DFT results

Calculations on YRh4CuGa2 in P4/mmm with DFT (PBEsol) yield a cell volume per atom of 14.5 Å³/atom.